Computed values

PBEsol run on rhombohedral CuInSn2O6 (#146), [0001] axis strained uniaxially by -1.5% finished: average volume per atom = 12.2 Å^3/atom
EAM (force field) run on hexagonal Co7Ag (#187) finished: c44 = 57.35 GPa, Poisson's ratio from the Hill-averaged bulk and shear moduli = 0.355, longitudinal sound velocity vl (polycrystalline) = 5.205 km s⁻¹, aggregate shear-wave velocity VS = 2.469 km s⁻¹, Debye temperature from elastic wave velocities = 361.4 K
r2SCAN run on Pb4STe3 (R-3m), R3m order with 25% unlike pairs finished: enthalpy of formation = -0.54 eV atom⁻¹
r2SCAN run on tetragonal Cs2GeCl3Br (#107), keeping the Cs2SnCl3Br lattice finished: average distance from each atom to its closest neighbor = 2.972 angstrom, avg. NN distance at the Ge site (6 neighbors) = 2.761 angstrom
r²SCAN+D3(BJ) run on Sn5SSe5Te4 (P3m1), +2% biaxial strain in the (0001) plane finished: average volume per atom = 28.8 Å^3/atom
MACE-MPA-0 (machine-learned potential) run on Sr3Ni2O5 (Immm) finished: bulk elastic modulus = 75 GPa
HSE06 run on MnFe2Cd (P4/mmm) finished: enthalpy of formation = 0.19 eV atom⁻¹
PBEsol+DMFT run on rhombohedral Ba2CoAu (#160), keeping the Ba2IrAu lattice finished: largest screened d-shell local moment in the paramagnetic phase = 1.242 Bohr magnetons, maximum instantaneous local moment of a d shell = 1.643 Bohr magnetons, m*/m_band = 3.161
SOGGA11 run on tetragonal Zr2AgNi3In2 (#115), [001] axis strained uniaxially by +1.5% finished: N(E) within ~0.2 eV of EF = 0.733 states/eV per atom, strain energy Es = 0.334 meV atom⁻¹, uniaxial tensile stress (negative in compression) = 0.764 GPa
QSGW run on B1 yttrium nitride finished: computed E_gap = 1.38 eV [measured: band gap = 1.5 eV]
LAK run on monoclinic RuPd2NiSi4 (#6) (remark: doubtful: it includes the strain energy of another functional's geometry) finished: enthalpy of formation = -0.38 eV atom⁻¹
HSE06 run on orthorhombic Fe3Ni (#65) finished: N(E) within ~0.2 eV of EF = 0.450 states/eV per atom, spin polarisation near the Fermi level = -56.44 %, largest local spin magnetic moment μ_spin = 3.009 Bohr magnetons
PBEsol run on PbGe3Se2Te2 (Fmm2), on the lattice of Sn3PbSe2Te2 finished: orientationally averaged effective hole mass (harmonic average) = 0.156 mₑ
WC run on orthorhombic RuNi5Si6 (#25) finished: N(E) within ~0.4 eV of EF = 0.284 states/eV per atom
PBEsol run on monoclinic Ba2CuAg3O4 (#12) finished: average volume per atom = 17.5 Å^3/atom
MACE-MPA-0 (machine-learned potential) run on rhombohedral zinc metastannate (#167) finished: enthalpy of formation = -1.66 eV atom⁻¹
r²SCAN+rVV10 run on trigonal Sc2CuAlO5 (#156) finished: ρ_calc = 4.215 g cm⁻³, average distance from each atom to its closest neighbor = 1.998 angstrom, a = 3.105 angstrom, c-axis lattice parameter = 12.29 angstrom, avg. NN distance at the Al site (3 neighbors) = 1.899 angstrom
N12-SX run on MnSnCl6 (P312) (remark: not the ground state) finished: computed E_gap = 1.88 eV
r²SCAN+SOC run on rhombohedral Pd6Cu (#148) finished: average volume per atom = 14.5 Å^3/atom
PBEsol run on NbMoS4, isolated sheet finished: N(E) within ~0.2 eV of EF = 0.524 states/eV per atom
PBEsol run on La2Ir4GaSi3 (P-4m2) finished: computed E_gap = 0.00 eV
r2SCAN run on hexagonal Zr6CrSb2 (#189) finished: average volume per atom = 21.5 Å^3/atom
LAK run on AgSnSb (P3m1), +1% biaxial strain in the (0001) plane finished: N(E) within ~0.2 eV of EF = 0.339 states/eV per atom, ⟨vF⟩ = 8.006 10⁵ m/s, strain energy Es = 0.697 meV atom⁻¹, average in-plane normal stress (+ tensile, − compressive) = 0.482 GPa
mBEEF run on monoclinic Ag3TeSe4 (#12) (remark: doubtful: it includes the strain energy of another functional's geometry) finished: enthalpy of formation = 0.02 eV atom⁻¹